* GeSi7 (Pmma), Ga substituting for Si (site 4 of 5), 1 in 28: TM calculated max. energy gap near EF 0.317 eV, calculated energy separation between the highest filled and lowest empty states 0.000 eV
* rhombohedral LuScO2 (R-3m, No. 166), S substituting for O (SO), doped with 6.25% sulfur: r2SCAN lattice parameter a 3.489 Å, lattice constant c 18.63 Å, mean distance between the dopant and its 4 nearest neighbours 2.482 Å, volume change per atom 3.196 %
* La2CuO4 (Cmce), Cd substituting for La, 1 in 8: PBEsol mean density of states in a window of roughly ±0.4 eV centred on EF 0.189 states/eV per atom
* tetragonal HfTa3WC5(110) surface (I4mm, No. 107), thickness t = 4.5 Å: PBEsol (remark: doubtful) mean density of states in a window of roughly ±0.2 eV centred on EF 0.446 states/eV per atom
* LaSc2Ga2 (I4/mmm), (100) surface, 6.6 Å film: r2SCAN nearest-neighbor distance averaged over all atoms 2.763 Å, height difference between the highest and lowest nuclei in the film 4.468 Å, shortest interatomic contact 2.457 Å
* ZrPd2Sb (P63/mmc), Si substituting for Sb, 1 in 8: HSE06 energy of substitution -0.08 eV
* monoclinic Y4SbAsSe2 (P2/m, No. 10), Ge substituting for As (GeAs), sublattice concentration 1/4: r²SCAN+D3(BJ)-ATM+SOC (remark: doubtful: it includes the strain energy of another functional's geometry) energy of substitution 1.15 eV
* tetragonal Mg4Pt5Cu(101) surface (P4/mmm, No. 123), thickness t = 11.6 Å: optB88-vdW vacuum work function 4.11 eV
* orthorhombic Ti5In(010) surface (Amm2, No. 38), thickness t = 7.3 Å: MACE-MPA-0 (machine-learned potential) γ_surf 1.58 J/m²
* 1T-VS2, C substituting for S (C_S), sublattice concentration 1/18: r²SCAN+D3(BJ) energy of substitution 3.39 eV
* Ca2Pd2Au3 (C2/m), (110) surface, 12.0 Å film: LDA calculated band gap 0.00 eV
* ScPdP (Pnma): BLYP (remark: doubtful: it includes the strain energy of another functional's geometry) formation enthalpy -1.11 eV atom⁻¹
* monoclinic ordered Cd0.25Hg0.25Zn0.5Se (Pm, No. 6): PET-MAD-S 1.6 (machine-learned potential) cell volume per atom 25.9 Å³/atom
* monoclinic Ba2CoB2O6(010) surface (C2/m, No. 12), thickness t = 7.9 Å: HSE06 (remark: not the ground state) maximum local spin moment 2.692 μB
* orthorhombic YIrSn (Pnma, No. 62), Pt substituting for Ir (PtIr), sublattice concentration 1/8: r2SCAN lattice parameter a 7.037 Å, cell parameter along the b axis 4.550 Å, lattice constant c 7.983 Å, mean distance between the dopant and its 9 nearest neighbours 2.966 Å, volume change per atom 0.458 %
* tetragonal V2RhPd2 (I4/mmm, No. 139): PBEsol frequency of the lowest Γ-point optical mode (negative values denote imaginary frequencies) 98.40 cm⁻¹
* Ge6SnSe8, neutral Sn-on-Se antisite (SnSe) (next to 2 Ge and 1 Sn) in a sheet, supercell size: 30 atoms, reference: pure elements: PET-OMat-S+D3(BJ) (machine-learned potential) defect formation energy 1.36 eV
* rhombohedral Fe6Co(0001) surface (R-3m, No. 166), thickness t = 11.3 Å: PBEsol vacuum work function 4.18 eV
* tetragonal LuFe4Al8 (I4/mmm, No. 139), neutral vacancy on the Al sublattice (VAl) (14-fold site), supercell size: 26 atoms, reference: pure elements: PET-OMat-S (machine-learned potential) defect formation energy 2.10 eV
* orthorhombic Ta6W5Ru (Immm, No. 71), neutral interstitial H (H_i), 24-atom host supercell: SOGGA mean density of states in a window of roughly ±0.4 eV centred on EF 0.501 states/eV per atom
* cubic Zr3V3C (Fd-3m, No. 227): PET-MAD-S 1.6 (machine-learned potential) formation enthalpy -0.25 eV atom⁻¹
* orthorhombic Ba5Ag2Sn (Fmmm, No. 69), Pb substituting for Ag (PbAg), sublattice concentration 1/8: SOGGA11 (remark: doubtful: it includes the strain energy of another functional's geometry) energy of substitution -1.42 eV
* monoclinic WSeS (C2/m, No. 12): r²SCAN+D3(BJ) directionally averaged hole effective mass (harmonic mean) 0.746 m_e, ΔE_mix vs. P63/mmc WSe2 and P63/mmc WS2 0.680 meV atom⁻¹
* orthorhombic KLaYMnO5 (Imm2, No. 44): optB86b-vdW (remark: doubtful: it includes the strain energy of another functional's geometry) ΔE_mix vs. Immm KY2MnO5 and Immm KLa2MnO5 10.38 meV atom⁻¹
* Ca4HfPtO8 (P2/m): r2SCAN Voigt–Reuss–Hill shear modulus 69.96 GPa, VRH Young's modulus 179.2 GPa, ΔE_mix vs. Pbam Ca2PtO4 and Pbam Ca2HfO4 0.823 meV atom⁻¹, Poisson's ratio (Voigt–Reuss–Hill average) 0.281, aggregate compressional wave velocity VP 6.134 km s⁻¹, polycrystalline transverse sound velocity 3.387 km s⁻¹
* rhombohedral MgLa2VO6 (R-3, No. 148), neutral vacancy on the O sublattice (v_O), 30-atom host supercell: HISS calculated energy separation between the highest filled and lowest empty states 0.892 eV, total spin magnetic moment of the cell 5 μB, maximum local spin moment 1.590 μB
* orthorhombic SrPtCuAl5(010) surface (Imm2, No. 44), thickness t = 7.3 Å: r2SCAN vacuum work function 3.89 eV
* trigonal ordered Ga0.5Al0.5P0.75As0.25(11-20) surface (P3m1, No. 156), thickness t = 3.9 Å: PBEsol γ_surf 0.68 J/m²
* orthorhombic Sc2Zn3Si (Fmmm, No. 69), neutral vacancy on the Zn sublattice (VZn) (site 2 of 2), supercell size: 36 atoms, reference: pure elements: HSE06 (remark: doubtful: it includes the strain energy of another functional's geometry) defect formation energy 1.26 eV
* FeRhNi6 (P4/mmm): LDA mean density of states in a window of roughly ±0.4 eV centred on EF 1.436 states/eV per atom, spin polarization ratio near the Fermi energy -36.73 %, maximum local spin moment 2.739 μB
* orthorhombic Ti5Ru6Sb(001) surface (Immm, No. 71), thickness t = 6.5 Å: HSE06 vacuum work function 4.64 eV
* tetragonal CaAgF4(101) surface (I41/a, No. 88), thickness t = 9.9 Å: rev-vdW-DF2 vacuum work function 7.12 eV